First-principles data

1. LiCu$_3$ (No. 221), applied [110]–[001] shear of +3.6%: r2SCAN elastic strain energy 2.914 meV/atom, shearing stress 2.398 GPa
2. LaRu2Zn2C (P4/mmm): r²SCAN+SOC enthalpy of formation -0.35 eV atom⁻¹
3. Ir$_5$Cu (No. 123): r2SCAN density ρ 20.51 g/cc, mean nearest-neighbour (NN) spacing 2.669 Å, unit-cell parameter a 2.715 Å, c 11.25 Å, mean distance d$_{avg}$ of the 12 nearest atoms from the Cu site 2.673 Å
4. Ta$_3$InC (No. 63): r2SCAN D(E) averaged from about 0.2 eV below to about 0.2 eV above E$_F$ 0.366 states/eV per atom
5. Cd$_2$HgZnSe$_4$ (No. 8), ε$_{biax}$ = -0.8% in the (001) plane: PET-OMat-S (machine-learned potential) lowest optical phonon frequency at Γ (imaginary shown as negative) 25.57 cm^-1
6. ZrS$_2$ (No. 166), ε$_{biax}$ = -1% in the (0001) plane: MACE-MPA-0+D3(BJ) (machine-learned potential) elastic strain energy 2.471 meV/atom, mean in-plane stress (negative in compression) -1.801 GPa
7. BaB$_2$ZrS$_3$O$_3$ (No. 1): PBEsol bulk modulus K 57 GPa
8. HfTaSe2Te2 (P-3m1): optB88-vdW lowest optical phonon frequency at Γ (imaginary shown as negative) 10.81 cm^-1
9. IrRhPt$_{10}$ (No. 12): r2SCAN enthalpy of formation 0.02 eV atom⁻¹
10. K$_2$SICl$_3$Br$_2$ (No. 42): PBEsol (remark: doubtful) orientationally averaged effective hole mass (harmonic average) 0.945 mₑ
11. RhNi$_2$Sn (No. 123): r2SCAN unit-cell parameter a 3.765 Å, c 3.832 Å, density ρ 10.37 g/cc, mean nearest-neighbour (NN) spacing 2.662 Å
12. BaTa$_2$O$_6$ (No. 12): PBEsol calculated bandgap 3.94 eV; vs measured: BaTa2O6 (orthorhombic): band gap = 4.1 eV